Computed values

* Ag7Ge (Fm-3m), +1% biaxial strain in the (001) plane: PET-OMAD-S (machine-learned potential) energy relative to the unstrained structure 0.816 meV/atom, average in-plane normal stress (+ tensile, − compressive) 0.775 GPa
* Ga2Al4P3Sb3 (P-4m2): LDA (remark: doubtful: it includes the strain energy of another functional's geometry) E<sub>f</sub> -0.26 eV atom⁻¹
* cubic AlCo<sub>4</sub>Nb (F-43m, cubic): PET-OMat-S (machine-learned potential) modulus of rigidity (Hill average) 71.09 GPa, E<sub>VRH</sub> 191.2 GPa, c<sub>11</sub> 279.5 GPa, c<sub>12</sub> 167.4 GPa, c<sub>44</sub> 83.33 GPa, Poisson's ratio (Voigt–Reuss–Hill average) 0.344
* InTaP2O8 (C2/m): WC (remark: doubtful: it includes the strain energy of another functional's geometry) E<sub>f</sub> -2.23 eV atom⁻¹
* Ti2RhNiAg2Al2 (F222): rev-vdW-DF2 average DOS within approximately ±0.4 eV of the Fermi level 0.724 states/eV per atom
* orthorhombic SnInAl<sub>2</sub>Cu<sub>2</sub>Sc<sub>2</sub> (Cmmm, orthorhombic): PET-MAD-S 1.6 (machine-learned potential) modulus of rigidity (Hill average) 51.19 GPa, E<sub>VRH</sub> 127.8 GPa, Poisson's ratio (Voigt–Reuss–Hill average) 0.248, v<sub>L</sub> (polycrystal) 5.093 km/s, polycrystalline transverse sound velocity 2.947 km/s, Debye temperature from elastic wave velocities 373.2 K
* tetragonal ordered SnS<sub>0.25</sub>Se<sub>0.5</sub>Te<sub>0.25</sub> (P4/mmm, tetragonal), at the lattice parameters of Pb<sub>4</sub>SSe<sub>2</sub>Te: PBEsol ⟨d<sub>NN</sub>⟩ 2.981 Å, mean distance d<sub>avg</sub> of the 6 nearest atoms from the Sn site 3.076 Å
* triclinic TeSe<sub>3</sub>O (P1, triclinic), +4.5% [010] uniaxial strain: PET-OMAD-S (machine-learned potential) V/N 24.8 A^3/atom
* Sr3Bi2 (R-3c): PET-MAD-S 1.6 (machine-learned potential) V/N 45.7 A^3/atom
* monoclinic NbSCl<sub>2</sub> (C2, monoclinic): PET-OMAD-S+D3(BJ) (machine-learned potential) compression modulus 35 GPa
* davemaoite (CaSiO<sub>3</sub>) (Pm-3m, cubic): N12 hole effective mass m<sub>h</sub>* harmonically averaged over directions 0.916 m_0
* MgAg2SiTeSe3 (Cm): HSE06 calculated min. direct gap 1.607 eV
* Zr4AsSe5 (C2/m), +1.2% biaxial strain in the (001) plane: HSE06 V/N 23.9 A^3/atom
* monoclinic PtTaS<sub>4</sub> (P2/m, monoclinic): r2SCAN+D3(BJ) lattice constant a 5.666 Å, b 3.508 Å, length of lattice vector c 6.002 Å, ρ 7.019 g/cm^3, ⟨d<sub>NN</sub>⟩ 2.422 Å, β angle of the conventional unit cell 90.27 °
* tetragonal Mo<sub>2</sub>Mg<sub>4</sub>N (I4/mmm, tetragonal): HSE03 calculated VBM–CBM gap 0.00 eV
* tetragonal Ni<sub>3</sub>PtFe<sub>2</sub>Re<sub>4</sub> (P4mm, tetragonal): r2SCAN-L magnetic moment per atom 0.46 μB per atom
* trigonal BeSe (P-3m1, trigonal), at the lattice parameters of BeS: rev-vdW-DF2 hole effective mass m<sub>h</sub>* harmonically averaged over directions 0.434 m_0
* ordered SnSe<sub>0.5</sub>Te<sub>0.5</sub>, 2D sheet, -2.4% equibiaxial in-plane strain: HSE12 calculated min. direct gap 0.686 eV
* Cd3SSe2 (P3m1): AM05 electron effective mass 0.08 m_0
* InGaO3 (Cmc21): LAK hole effective mass m<sub>h</sub>* harmonically averaged over directions 1.666 m_0
* UO2F2 (R-3m): r²SCAN (remark: doubtful) electron effective mass 8.32 m_0
* monoclinic Ag<sub>5</sub>Mn<sub>3</sub> (P2/m, monoclinic): BEEF-vdW (remark: doubtful: it includes the strain energy of another functional's geometry) E<sub>f</sub> 0.26 eV atom⁻¹
* orthorhombic Rb<sub>2</sub>SiSb<sub>2</sub> (Ibam, orthorhombic): DD-r2SCANH calculated min. direct gap 1.766 eV
* α-O (C2/m, monoclinic), under biaxial strain of -4.5% in the (100) plane: rVV10 electron effective mass 2.10 m_0
* tetragonal Cu<sub>2</sub>Co<sub>2</sub>MoTa<sub>3</sub> (P4mm, tetragonal): PBEsol magnetic moment per atom 0.09 μB per atom
* rhombohedral Nb<sub>3</sub>Al<sub>4</sub>C<sub>6</sub> (R-3m, rhombohedral): SevenNet-l3i5 (machine-learned potential) V/N 11.3 A^3/atom
* monoclinic K<sub>2</sub>CAs<sub>2</sub> (C2/m, monoclinic): optB88-vdW V/N 30.6 A^3/atom
* tetragonal InAg<sub>8</sub> (I4/mmm, tetragonal): PBEsol (remark: doubtful: the k-mesh, or the interpolation on it, may be too coarse) average DOS within approximately ±0.2 eV of the Fermi level 0.275 states/eV per atom
* trigonal MnN<sub>2</sub>Se<sub>2</sub> (P-3m1, trigonal), under biaxial strain of -1.5% in the (0001) plane: PBEsol average DOS within approximately ±0.2 eV of the Fermi level 0.252 states/eV per atom, electron spin polarization in an energy window around E<sub>F</sub> -46.66 %, maximum site-projected spin moment 2.888 Bohr magnetons
* monoclinic ordered Cd<sub>0.8</sub>Zn<sub>0.2</sub>Se<sub>0.6</sub>S<sub>0.2</sub>Te<sub>0.2</sub> (C2, monoclinic), C2-ordered, unlike-pair fraction 40%: SevenNet-l3i5 (machine-learned potential) E<sub>rel</sub> (reference: Imm2 ordering, 40% unlike pairs) 0.132 meV/atom
* rhombohedral Pd<sub>4</sub>MgO<sub>8</sub> (R-3m, rhombohedral), strained +2.4% in shear between [11-20] and [1-100]: r²SCAN ⟨d<sub>NN</sub>⟩ 1.995 Å, distance from magnesium to the closest atom in its first coordination shell 1.922 Å, distance from magnesium to the furthest atom in its first coordination sphere 2.258 Å
* rhombohedral Ni<sub>3</sub>In<sub>2</sub>As (R-3m, rhombohedral): PET-OMat-S (machine-learned potential) modulus of rigidity (Hill average) 18.40 GPa, E<sub>VRH</sub> 52.37 GPa, c<sub>11</sub> 136.9 GPa, c<sub>12</sub> 97.24 GPa, c<sub>13</sub> 86.42 GPa, c<sub>33</sub> 221.7 GPa